First-principles data

Formula & Case & Method & Remark & Shortest Ga–O bond length [angstrom] & Longest Ga–O bond length [angstrom] & Ga–C bond length to the adsorbate [angstrom] \\
\hline
bare amorphous InGaZnO4 & surface Ga atom (bonded to 3 O, and to C of the adsorbate; 1.9 Å below the adsorbate-free surface's top heavy atom) beside intact adsorbed hexafluorobutadiene, coverage 0.86 per nm² & r2SCAN+rVV10 & one small patch, and a learned potential made the glass; a bond of the surface opens & 1.82 & 1.91 & 2.01 \\